First-principles data

crystal	symmetry	system	functional	result
tetragonal intermetallic TiZn2Al	No. 123	-	r2SCAN with the coupling to phonons	Sommerfeld constant from r2SCAN with any spin-orbit coupling correction included 3.89 mJ/(mol K²)
orthorhombic intermetallic CaAuSn	No. 44	-	Eliashberg theory (on r2SCAN's linear response, with PBEsol's spin-orbit correction)	Sommerfeld constant from r2SCAN with any spin-orbit coupling correction included 3.53 mJ/(mol K²); Tc (anisotropic Eliashberg, r2SCAN, any SOC correction included) 0.7 K; electron-phonon coupling constant λ 0.414; superconducting critical temperature Tc (isotropic Migdal–Eliashberg, r2SCAN, with any spin–orbit coupling correction) 0.2 K; r2SCAN London penetration depth λL in the clean limit, including any SOC correction 69 nm; clean-limit coherence length (r2SCAN, with any SOC correction) 2397 nm
cubic ThO (thorium monoxide)	No. 225	-	Eliashberg theory (on r2SCAN's linear response, with PBEsol's spin-orbit correction)	Sommerfeld constant from r2SCAN with any spin-orbit coupling correction included 2.19 mJ/(mol K²); Tc (anisotropic Eliashberg, r2SCAN, any SOC correction included) 0.2 K; electron-phonon coupling constant λ 0.36; isotropic Eliashberg Tc 0.2 K; defect-free London length λL 38 nm; clean-limit coherence length (r2SCAN, with any SOC correction) 5231 nm
trigonal calcium zinc germanide (CaZnGe2)	No. 164	spin-orbit: if heavy	r2SCAN with the coupling to phonons	Sommerfeld constant from r2SCAN with any spin-orbit coupling correction included 3.41 mJ/(mol K²)